Calculated properties

Mg16PtAl12 (Cm) by r²SCAN -> bulk elastic modulus 57 GPa
potassium zirconate (Pnma, #62) by r²SCAN -> bulk elastic modulus 50 GPa
ordered ScMg0.25Zn0.75 (P4/mmm, #123) by r²SCAN -> bulk elastic modulus 70 GPa
ScRuAuZn (Pmmm, #47) by r²SCAN -> bulk elastic modulus 153 GPa
LaRu2Zn2C (P4/mmm) by r²SCAN -> bulk elastic modulus 157 GPa
BiGaTi2S6 (P21/m, #11) by r²SCAN -> bulk elastic modulus 43 GPa
ScZnGa (P-6m2, #187) by r²SCAN -> bulk elastic modulus 91 GPa
Sc6Fe2Au (Immm, #71) by r²SCAN -> bulk elastic modulus 75 GPa
Ag2HgSiSe2S2 (Fmm2, #42) by r²SCAN -> bulk elastic modulus 56 GPa
Sr3Pt2In3 (C2/m, #12) by r²SCAN -> bulk elastic modulus 43 GPa
SrSbO3 (P21/c) by r²SCAN -> bulk elastic modulus 139 GPa
Y2V2Ge2C (I4/mmm) by r²SCAN -> bulk elastic modulus 108 GPa
SrRh2As2 (I4/mmm, #139) by r²SCAN -> bulk elastic modulus 85 GPa
La2Si3O9 (C2/m, #12) by r²SCAN -> bulk elastic modulus 169 GPa
Y2Mo2Si2C (C2/m, #12) by r²SCAN -> bulk elastic modulus 145 GPa
BaHg (Pm-3m, #221) by r²SCAN -> bulk elastic modulus 27 GPa